V$_5$Al$_2$C$_3$ in R-3m, shear strain of +3% between the [1-100] and [11-20] directions by DFT-HSE06 -> computed bandgap 0.00 eV